First-principles data

Crystal, Symmetry, Method, Result
monoclinic TlIrBr6, C2/m, r²SCAN+rVV10 shifted to the HSE06 gap, long-wavelength refractive index 2.44; electronic contribution to the dielectric constant 5.93; 589 nm refractive index 2.50; Δn (long-wavelength limit) 0.696; birefringence (λ = 589 nm) 2.338; direct absorption edge (α = 1 μm⁻¹) 1.72 eV
orthorhombic LiPuO3, Pnma, r²SCAN shifted to the HSE06 gap, long-wavelength refractive index 2.35; electronic contribution to the dielectric constant 5.54; 589 nm refractive index 2.63; Δn (long-wavelength limit) 0.127; birefringence (λ = 589 nm) 0.141; direct absorption edge (α = 1 μm⁻¹) 2.31 eV
tetragonal Rb3NiO2, P41212, r²SCAN shifted to the HSE06 gap, long-wavelength refractive index 1.78; electronic contribution to the dielectric constant 3.16; 589 nm refractive index 1.83; Δn (long-wavelength limit) 0.056; birefringence (λ = 589 nm) 0.071; direct absorption edge (α = 1 μm⁻¹) 3.37 eV
Sm(OH)2Br, P21/m, r²SCAN+rVV10 shifted to the HSE06 gap, long-wavelength refractive index 1.91; electronic contribution to the dielectric constant 3.65; 589 nm refractive index 1.94; Δn (long-wavelength limit) 0.050; birefringence (λ = 589 nm) 0.052; V_d 42
monoclinic CdVI4, C2/m, r²SCAN+U+rVV10 shifted to the HSE06 gap, long-wavelength refractive index 2.21; electronic contribution to the dielectric constant 4.88; 589 nm refractive index 2.31; Δn (long-wavelength limit) 0.086; birefringence (λ = 589 nm) 0.116; V_d 15
monoclinic C6H18Cl2O6P2Pd, Cc, r²SCAN+rVV10 shifted to the HSE06 gap, long-wavelength refractive index 1.68; electronic contribution to the dielectric constant 2.84; 589 nm refractive index 1.72; Δn (long-wavelength limit) 0.098; birefringence (λ = 589 nm) 0.117; V_d 30
rhombohedral Li2ScGaCl6, R3, r²SCAN shifted to the HSE06 gap, long-wavelength refractive index 1.87; electronic contribution to the dielectric constant 3.50; 589 nm refractive index 1.93; Δn (long-wavelength limit) 0.008; birefringence (λ = 589 nm) 0.005; V_d 20
triclinic C26H22CuN8O12, P-1, r²SCAN+rVV10 shifted to the HSE06 gap, long-wavelength refractive index 1.69; electronic contribution to the dielectric constant 2.86; 589 nm refractive index 1.72; Δn (long-wavelength limit) 0.224; birefringence (λ = 589 nm) 0.240; V_d 37
monoclinic C8H15B9O2Ru, P21, r²SCAN+rVV10 shifted to the HSE06 gap, long-wavelength refractive index 1.90; electronic contribution to the dielectric constant 3.60; 589 nm refractive index 1.94; Δn (long-wavelength limit) 0.131; birefringence (λ = 589 nm) 0.140; V_d 28
rhombohedral Al3O3(PO4), R3m, r²SCAN shifted to the HSE06 gap, long-wavelength refractive index 1.64; electronic contribution to the dielectric constant 2.67; 589 nm refractive index 1.65; Δn (long-wavelength limit) 0.013; birefringence (λ = 589 nm) 0.014; V_d 88
C15H11NO, P-1, r²SCAN+rVV10 shifted to the HSE06 gap, long-wavelength refractive index 1.93; electronic contribution to the dielectric constant 3.72; 589 nm refractive index 2.04; Δn (long-wavelength limit) 0.610; birefringence (λ = 589 nm) 0.759; V_d 10
monoclinic Rb2Na2PaSe4, C2/m, r²SCAN+rVV10 shifted to the HSE06 gap, long-wavelength refractive index 2.04; electronic contribution to the dielectric constant 4.14; 589 nm refractive index 2.11; Δn (long-wavelength limit) 0.086; birefringence (λ = 589 nm) 0.104; direct absorption edge (α = 1 μm⁻¹) 2.94 eV
orthorhombic NaCuThTe3, Cmcm, r²SCAN+rVV10 shifted to the HSE06 gap, long-wavelength refractive index 2.87; electronic contribution to the dielectric constant 8.25; 589 nm refractive index 3.44; Δn (long-wavelength limit) 0.181; birefringence (λ = 589 nm) 0.176; direct absorption edge (α = 1 μm⁻¹) 1.89 eV
SmTb(PO4)2, I-4m2, r²SCAN shifted to the HSE06 gap, long-wavelength refractive index 1.74; electronic contribution to the dielectric constant 3.02; 589 nm refractive index 1.75; Δn (long-wavelength limit) 0.076; birefringence (λ = 589 nm) 0.079; V_d 71
trigonal Tl3HgCd2F9, P-3m1, r²SCAN shifted to the HSE06 gap, long-wavelength refractive index 1.75; electronic contribution to the dielectric constant 3.05; 589 nm refractive index 1.78; Δn (long-wavelength limit) 0.001; birefringence (λ = 589 nm) 0.001; V_d 37
monoclinic BaInCl3, P21/m, r²SCAN+rVV10 shifted to the HSE06 gap, long-wavelength refractive index 1.91; electronic contribution to the dielectric constant 3.64; 589 nm refractive index 1.97; Δn (long-wavelength limit) 0.030; birefringence (λ = 589 nm) 0.034; V_d 20
monoclinic CaSe2, C2/c, r²SCAN+rVV10 shifted to the HSE06 gap, long-wavelength refractive index 3.17; electronic contribution to the dielectric constant 10.1; 589 nm refractive index 4.12; Δn (long-wavelength limit) 1.944; birefringence (λ = 589 nm) 3.715; direct absorption edge (α = 1 μm⁻¹) 1.43 eV
melilite-type Ba2MnSi2O7, -, r²SCAN+U shifted to the HSE06 gap, long-wavelength refractive index 1.69; electronic contribution to the dielectric constant 2.87; 589 nm refractive index 1.71; Δn (long-wavelength limit) 0.001; birefringence (λ = 589 nm) 0.001; V_d 56
tetragonal Cs2SrMgF6, P4/mmm, r²SCAN shifted to the HSE06 gap, long-wavelength refractive index 1.50; electronic contribution to the dielectric constant 2.24; 589 nm refractive index 1.51; Δn (long-wavelength limit) 0.006; birefringence (λ = 589 nm) 0.007; V_d 90
monoclinic C10H18CaCl2N2O4, P21/c, r²SCAN+rVV10 shifted to the HSE06 gap, long-wavelength refractive index 1.62; electronic contribution to the dielectric constant 2.63; 589 nm refractive index 1.64; Δn (long-wavelength limit) 0.063; birefringence (λ = 589 nm) 0.067; V_d 59
trigonal Fr2LiGaF6, P-3m1, r²SCAN shifted to the HSE06 gap with spin–orbit coupling, long-wavelength refractive index 1.52; electronic contribution to the dielectric constant 2.31; 589 nm refractive index 1.53; Δn (long-wavelength limit) 0.003; birefringence (λ = 589 nm) 0.003; V_d 85
triclinic Ni2FeV3(PO4)6, P1, r²SCAN+U shifted to the HSE06 gap, long-wavelength refractive index 1.90; electronic contribution to the dielectric constant 3.62; 589 nm refractive index 1.79; Δn (long-wavelength limit) 0.055; birefringence (λ = 589 nm) 0.276; direct absorption edge (α = 1 μm⁻¹) 1.73 eV
KV2(PO4)3, Cc, r²SCAN+U shifted to the HSE06 gap, long-wavelength refractive index 1.90; electronic contribution to the dielectric constant 3.60; 589 nm refractive index 2.01; Δn (long-wavelength limit) 0.074; birefringence (λ = 589 nm) 0.086; direct absorption edge (α = 1 μm⁻¹) 2.75 eV
SrSn2F6, C2/c, r²SCAN shifted to the HSE06 gap, long-wavelength refractive index 1.74; electronic contribution to the dielectric constant 3.03; 589 nm refractive index 1.79; Δn (long-wavelength limit) 0.052; birefringence (λ = 589 nm) 0.062; V_d 23